formula; case; method; remark; +3/+1 trap level above the valence band edge of amorphous In2O3 [eV]
Ti substituting for In near the a-HfO2/a-In2O3 interface; d_int = 3.0 Å (in a-In2O3, from interface #1); TASK; "one site in one model; the glass itself may hold the carrier; the same calculation in HSE06 missed its lab check"; 0.53